ordered Cs0.4Li0.6I (010) surface in C2/m, no. 12, d_slab = 7.0 Å | HSE03+SOC | IP 5.69 eV
LaAuAsH (11-20) surface in P3m1, no. 156, d_slab = 13.0 Å | DFT (r2SCAN) | IP 4.08 eV
gamma-MnO2 (001) surface in C2/m, no. 12, d_slab = 15.0 Å | DFT (r2SCAN) (remark: not the ground state) | IP 7.33 eV
CsBiSTe (11-20) surface in R3m, no. 160, d_slab = 13.0 Å | sX-LDA | IP 4.48 eV
KLiPdCl6 (potassium lithium palladium chloride) in P312, no. 149, (11-20) slab, d_slab = 6.3 Å | rSCAN | IP 7.47 eV
La3AgO6 (lanthanum silver oxide) in P2/m, no. 10, (110) slab, d_slab = 12.7 Å | DFT (r2SCAN) | IP 5.61 eV
L-Mg2NF (110) surface, d_slab = 4.4 Å | hybrid DFT (HSE06) | IP 4.82 eV
GeO2 (100) surface in Pnma, no. 62, d_slab = 9.7 Å | DFT (r2SCAN) | IP 7.27 eV
NpI3 (neptunium iodide) in Cmcm, no. 63, atomically thin sheet, thickness of 3 layers | r²SCAN+D3(BJ) | IP 5.50 eV
CaCuBi intermetallic in Pnma, no. 62, (010) slab, d_slab = 6.9 Å | DFT (r2SCAN) | IP 3.96 eV
ReTe2 (rhenium telluride), atomically thin sheet | DFT (LDA) | IP 4.85 eV
AgInTe2 in P3m1, (11-20) surface, 4.6 Å film | DFT-PBEsol | IP 5.38 eV